Calculated properties

Calculations on SiH2I2 on the (0001) face of hydroxylated hexagonal La2O3 with 10.0 OH/nm² (intact molecule, surface coverage 0.83 nm^-2) with r²SCAN+rVV10 (remark: partly dissociated, with a bond stretched by over 18%; distant slab atoms move, so it may depend on the cell's size; one of several forms of this termination; the surface is metastable, as it has a lower form; at best metastable, as a reacted form is lower in r2SCAN+rVV10; a bond of the surface opens) yield a min. d(Si–O), adsorbate Si to surface O of 1.70 Å, a shortest H-bond distance r(H···I), surface O-H donor of 2.64 Å, a largest adsorption-induced change in I-Si bond length of 0.493 Å and a largest adsorption-induced change in Si-H bond length of 0.024 Å.

With r²SCAN+rVV10, we obtain for SiH2I2 on amorphous Al2O3 with 7.2 OH/nm² (intact molecule, surface coverage 0.90 nm^-2) (remark: partly dissociated, with a bond stretched by over 18%; one small patch, and a learned potential made the glass; the surface is metastable, as it has a lower form; a bond of the surface opens) a min. d(Si–O), adsorbate Si to surface O of 1.80 Å, a shortest H-bond distance r(H···I), surface O-H donor of 2.51 Å, a largest adsorption-induced change in I-Si bond length of 0.565 Å and a largest adsorption-induced change in Si-H bond length of -0.008 Å.

Calculations on SiBr4 on p(2×2)-O/Ru(0001), 0.25 ML O in hcp hollows (intact molecule, surface coverage 0.99 nm^-2) with vdW-DF2 (remark: at best metastable, as a reacted form is lower in r2SCAN+rVV10) yield a min. d(Si–O), adsorbate Si to surface O of 1.70 Å.

Calculations on SiH3-adsorbed hydroxylated anatase TiO2 (001) surface, 4.7 terminal OH groups/nm² (intact molecule, surface coverage 0.78 nm^-2) with r²SCAN+rVV10 (remark: a self-trapped state could be lower; the gap nearly closes, so it's sensitive to the cell and method; the real surface's reconstruction is left out; a bond of the surface opens) yield a min. d(Si–O), adsorbate Si to surface O of 1.66 Å and a largest adsorption-induced change in Si-H bond length of -0.004 Å.

With r²SCAN+rVV10, we obtain for SiH2Cl2 on GaN(0001) terminated by a 3:1 mix of OH and H2O on the top Ga atoms (intact molecule, surface coverage 0.95 nm^-2) (remark: the slab has an unscreened polarization field; the surface is metastable, as it has a lower form; at best metastable, as a reacted form is lower in r2SCAN+rVV10; a bond of the surface opens) a min. d(Si–O), adsorbate Si to surface O of 1.84 Å, a shortest H-bond distance r(H···Cl), surface O-H donor of 2.17 Å, a largest adsorption-induced change in Si-Cl bond length of 0.252 Å and a largest adsorption-induced change in Si-H bond length of 0.043 Å.

Calculations on SiCl4 on OH/H-terminated GaAs(110), one OH per top Ga and one H per top As (intact molecule, surface coverage 0.74 nm^-2) with r²SCAN+rVV10 (remark: the surface is metastable, as it has a lower form; at best metastable, as a reacted form is lower in r2SCAN+rVV10) yield a min. d(Si–O), adsorbate Si to surface O of 1.73 Å and a largest adsorption-induced change in Si-Cl bond length of 0.211 Å.

With r²SCAN+rVV10, we obtain for SiCl2 on Si(100)(2×1) with a single OH and a single H on each dimer, the OH groups aligned on one side of the row (intact molecule, surface coverage 0.85 nm^-2) (remark: at best metastable, as a reacted form is lower in r2SCAN+rVV10) a min. d(Si–O), adsorbate Si to surface O of 1.88 Å, a shortest H-bond distance r(H···Cl), surface O-H donor of 2.38 Å and a largest adsorption-induced change in Si-Cl bond length of 0.107 Å.